First-principles data

Formula & Space group & Method & Calculated band gap with spin-orbit coupling [eV] \\
\hline
V2Au3Sb4 & P63/mmc & r2SCAN & 0.00 \\
tetragonal Bi2InPd7 & I4/mmm & r2SCAN & 0.00 \\
La3BiAsO & P21/m & r2SCAN+rVV10 & 0.00 \\
tetragonal Sn4MoNb & I4/mcm & r2SCAN & 0.00 \\
orthorhombic Au2IrMg5 & Pbam & r2SCAN & 0.00 \\
tetragonal Tl2Cs3I2Br5 & I4/mmm & HSE06 & 0.00 \\
monoclinic Ti2MnTe6 & C2/m & r2SCAN+rVV10 & 0.00 \\
rhombohedral Bi4Rh2Mg & R-3m & r2SCAN+rVV10 & 0.00 \\
rhombohedral Bi2HfCa & R-3m & HSE06 & 0.00 \\
K8HBr3Cl4 & R-3m & HSE06 & 4.63 \\
monoclinic Ag8TeSe2 & Cm & HSE06 & 0.00 \\
orthorhombic Cu2IrY6 & Immm & r2SCAN & 0.00 \\